First-principles data

wurtzite ZnO(101̄0) face after fluorination to 11.9 F atoms per nm², surface Zn atom (bonded to 3 F and O, and to Cl of the adsorbate; 1.3 Å below the adsorbate-free surface's top heavy atom) beside reacted AlMe2Cl (split into C2H6Al (on F, O and Zn) and Cl (on Zn)), coverage 0.75 per nm² / r2SCAN+rVV10 (remark: the surface is metastable, as it has a lower form; other products may be lower) / distance from Zn to its nearest bonded F neighbour: 1.94 Å / d_max(Zn–F): 2.10 Å / d_Zn-O: 2.03 Å / d(Zn–Cl_ads): 2.29 Å